r2SCAN+SOC gives a neutral Ga vacancy in TiNb2Ga4 [I4/mmm] (28-atom cell) a density of electronic states g(E) within roughly 0.4 eV on either side of the Fermi level of 0.491 states/eV per atom.
DFT (r2SCAN) gives a neutral Mg-site vacancy (VMg) (14-fold site) in Mg₄Zn₃ [P6/mmm] (42-atom cell) a density of electronic states g(E) within roughly 0.4 eV on either side of the Fermi level of 0.322 states/eV per atom.
DFT (r2SCAN) predicts that ordered MgIn₀.₈Al₀.₂(110) [P4/mmm] (9.0 Å film) has a theoretical energy gap of 0.0 eV.
MACE-MPA-0 (machine-learned potential) gives Ag₅Au₃ [Pmm2] a GH of 25.75 GPa, a VRH Young's modulus of 70.94 GPa, a highest phonon frequency at q = 0 for the cell used in the calculation of 145.1 cm-1, a Poisson's ratio (Voigt–Reuss–Hill average) of 0.378, a vL (polycrystal) of 3.169 km s⁻¹ and a speed of sound (shear waves, polycrystal) of 1.405 km s⁻¹.
r2SCAN+D3(BJ)-ATM gives Rb₂VCl₃F(100) [Immm] (6.3 Å film) (remark: not the ground state) a largest single-site spin moment (m_max) of 2.342 μB.
WC predicts that Pd₆Cu₂Ge(10-10) [P-62m] (18.8 Å film) has a work function φ of 4.8 eV.
hybrid DFT (HSE06) predicts that the (11-20) surface of Li2MgZnN2 [R3m] (5.2 Å film) has a theoretical energy gap of 1.7 eV.
PBEsol+D3(BJ) gives an ultrathin sheet of AlPSiS [P3m1] (2 layers) (remark: doubtful) an E_vac − E_CBM of 5.0 eV.